| crystal | symmetry | system | functional | remark | substitution energy [eV] |
|---|---|---|---|---|---|
| AsBi3Se3 | P21/m, monoclinic | substitutional Te impurity at the Se site (TeSe) (site 1 of 3), 1 in 12 | DFT-LDA | doubtful: it includes the strain energy of another functional's geometry | 0.14 |
| pseudobrookite MgO5Ti2 | - | substitutional Ag impurity at the Mg site (AgMg), 1 in 6 | r2SCAN+rVV10 | doubtful: it includes the strain energy of another functional's geometry | 7.14 |
| Cd2HgSe4Zn | Amm2, orthorhombic | substitutional Sb impurity at the Cd site (SbCd), 1 in 8 | r2SCAN meta-GGA | - | 2.60 |
| Ge6Si5Sn5 | P1, triclinic | substitutional As impurity at the Ge site (AsGe) (site 5 of 6), 1 in 12 | DFT (PBEsol) | - | 0.28 |
| Ni2O4Si spinel | - | substitutional Na impurity at the Ni site (NaNi), 1 in 16 | BEEF-vdW | doubtful: it includes the strain energy of another functional's geometry | -1.28 |
| LaAuGa2 | R-3m | Ge substituting for Ga, 1 in 16 | HSE06 hybrid DFT | - | 0.00 |
| BeCdGeO4 | I-4 | Pb substituting for Ge, 1 in 5 | r2SCAN meta-GGA | - | 3.85 |
| SrY2Sn9 | P4/mmm | Sc substituting for Y, 1 in 4 | PET-OMat-S (machine-learned potential) | - | 0.68 |
| Ag8Ga4Sr | P-1, triclinic | substitutional In impurity at the Ag site (InAg) (10-fold site), 1 in 16 | r2SCAN+D4 | doubtful: it includes the strain energy of another functional's geometry | 0.22 |
| HgAsP | R3m | Sb substituting for P, 1 in 16 | HSE06 hybrid DFT | doubtful: it includes the strain energy of another functional's geometry | 0.94 |
| AuCo2Hf5 | I4/mcm, tetragonal | substitutional Cu impurity at the Au site (CuAu), 1 in 4 | HSE06 hybrid DFT | - | 1.16 |
| HfGa2-type Al2Ti | - | substitutional Bi impurity at the Ti site (BiTi), 1 in 8 | PET-MAD-S 1.6 (machine-learned potential) | - | 3.52 |
| SnGeO4 | Cmmm | B substituting for Ge, 1 in 8 | r2SCAN+rVV10 | - | 2.80 |
| HgK2SiTe4 | I-42m, tetragonal | substitutional Au impurity at the Hg site (AuHg), 1 in 4 | DFT (PBEsol) | - | 0.94 |
| GaHPRb | P3m1, trigonal | substitutional Ba impurity at the Rb site (BaRb), 1 in 9 | r2SCAN meta-GGA | - | 0.14 |
| InNi2O4 | I41/amd, tetragonal | substitutional Mn impurity at the Ni site (MnNi), 1 in 8 | r2SCAN meta-GGA | - | -3.29 |